Calculated properties

compound; space group; functional; ΔEf [eV/atom]
orthorhombic MgCuP; Pnma; r2SCAN+rVV10; -0.51
monoclinic GaAl2As3; Cc; r2SCAN+rVV10; -0.55
trigonal NiAl35As36; P-3m1; DFT-r2SCAN; -0.30
orthorhombic CaPdCu; Imma; r2SCAN+rVV10; -0.47
Zr4GaN2; Cmcm; DFT-r2SCAN; -1.37
monoclinic Ti5Al2; C2/m; DFT-r2SCAN; -0.28
monoclinic ZrVO4; P2/c; r2SCAN+U+rVV10; -3.15
Fe4In; I4/m; DFT-r2SCAN; 0.15
Ag2Ga2TeS3; C2; r2SCANh; -0.58
Bi8GaIr7O32; P1; r2SCANh; -1.00
orthorhombic ordered MgGe0.5Si0.5N2; Pmn21; r2SCANh; -1.01
cubic YTaRu2; Fm-3m; DFT-r2SCAN; -0.37
Ba3Al2N4; Pnna; DFT-r2SCAN; -1.12
orthorhombic La3Bi2Te; Immm; r2SCAN+rVV10; -1.51
monoclinic Ti8C4O3; C2/m; DFT-r2SCAN; -1.72
orthorhombic Cu2ZnSiS4; Pmn21; r2SCAN+rVV10; -0.68